DFT results

crystal	space group	case	theory	remark	¹H isotropic hyperfine coupling constant [MHz]	¹H dipolar hyperfine coupling T (A∥ = a_iso + 2T) [MHz]	Voronoi atomic spin population ρ [electrons]
ZB GaAs	-	H–B complex (Hᵢ–B_Ga), charge 0, spin 1/2, about C3v symmetry, nucleus: H with 1 B at 1.23 Å, part of the defect, 2.02 Å from the atom with the most spin	r2SCAN on HSE06 geometries	-	45.1	21.6	0.119
HfO2	Pca21	Al on Hf's site next to interstitial H, charge -1, spin 1/2, about C1 symmetry, nucleus: H with 1 O at 0.98 Å and 1 Hf at 2.38 Å, part of the defect, 2.74 Å from the atom with the most spin	r2SCAN on HSE06 geometries	this charge is never the stable one; the electron may be partly the host's own	21.0	1.57	0.010
diamond-cubic Ge	Fd3̄m	H–Si complex (Hᵢ–Si_Ge), at the measured lattice, charge 0, spin 1/2, about C3v symmetry, nucleus: H with 1 Si at 1.59 Å and 1 Ge at 1.74 Å, part of the defect, 1.74 Å from the atom with the most spin	DD-PBE0 on HSE06 geometries	this charge is never the stable one; probably depends on the cell's size	-19.4	7.02	0.049